Calculated properties

PBEsol predicts that the wurtzite gallium arsenide (112̄0) surface (6.0 Å slab) has a CBM depth below vacuum of 4.53 eV. When GaAs (F-43m) is measured, the electron affinity is 4.07 eV (p-type).
PBE predicts that a thin film exposing the (110) face of disilicon dinitride oxide (film thickness ~9 Å) has a CBM depth below vacuum of 3.02 eV.
r2SCAN predicts that the tin dioxide (100) surface in I4̄, #82 (10.0 Å slab) has a CBM depth below vacuum of 6.06 eV. As measured, SnO2 (P42/mnm) has an electron affinity of 4.5 eV.
PBE+D3 gives a two-dimensional structure of antimony selenide in Pnma, #62 (1 monolayer) a CBM depth below vacuum of 4.37 eV. In the lab, Sb2Se3 (Pnma) shows an electron affinity of 4.15 eV.
PBEsol predicts that the (110) surface of Mg4ZnO5 in C2/m (5.6 Å film) has a CBM depth below vacuum of 3.37 eV.
WC gives a two-dimensional structure of Se₆Sn₂Zr a CBM depth below vacuum of 5.65 eV.
r2SCAN gives the NNaSn (112̄0) surface in P6₃mc, #186 (6.6 Å slab) a CBM depth below vacuum of 2.59 eV.
rSCAN predicts that the ordered ScIn₀.₅Ga₀.₅O₃ (101̄0) surface in P3̄m1, #164 (5.8 Å slab) has a CBM depth below vacuum of 4.39 eV.
optB88-vdW gives the (11-20) surface of CuPt-ordered Ga2AsSb in R3m (6.4 Å film) a CBM depth below vacuum of 4.63 eV.
revPBE+D3 predicts that a two-dimensional structure of Br₆GeZn in R3, #146 (1 monolayer) has a CBM depth below vacuum of 5.46 eV.
PBE predicts that the (010) surface of InGaAlP3 in Cm (8.0 Å film) has a CBM depth below vacuum of 4.03 eV.
WC predicts that the hexagonal yttrium oxide (0001) surface in P3̄m1, #164 (5.9 Å slab) has a CBM depth below vacuum of 2.46 eV. In experiments on Y2O3 (Ia-3), the electron affinity is 1.84 eV.